formula, symmetry, system, theory, remark, result
F5SbSn, "P1, no. 1", lattice fixed to that of GeSbF5, HSE06, -, computed smallest direct gap 5.139 eV
InGa3Al4N8, P3m1, -, HSE06, -, computed smallest direct gap 2.623 eV; hole eff. mass (directional harmonic avg.) 0.822 m₀
Ag2GeO3, Imm2, -, HSEsol, -, computed smallest direct gap 1.355 eV
Al7AsP2Sb4, "R3m, no. 160", -, MS-PBEl, -, computed smallest direct gap 0.839 eV
elpasolite cesium sodium scandium chloride, -, lattice fixed to that of Cs2NaTbCl6, mTASK, -, computed smallest direct gap 5.667 eV
Pb3S4Zn, "P4/mmm, no. 123", lattice fixed to that of Pb3CdS4, HSE06, -, computed smallest direct gap 0.920 eV
Ag3AsCd2O6, "C2/m, no. 12", -, HSE06, -, computed smallest direct gap 1.425 eV
AsBi2Se2, "C2/m, no. 12", at 8 gigapascals, LC-ωPBE, doubtful, computed smallest direct gap 3.850 eV
C11H20N2O3, "P1, no. 1", -, r²SCAN+D4, doubtful: the cell isn't fully relaxed, computed smallest direct gap 5.300 eV
Br2H2OSZr2, "Pm, no. 6", -, rev-vdW-DF2, -, computed smallest direct gap 2.539 eV
Cs3F6Rh, "C2/m, no. 12", +1% [010] uniaxial strain, B3PW91, -, computed smallest direct gap 4.813 eV
Zr4Pt4SnGeSi2, Pm, "+2.4% uniaxial strain along [001], other dimensions held", PBE0-1/3, -, computed smallest direct gap 2.467 eV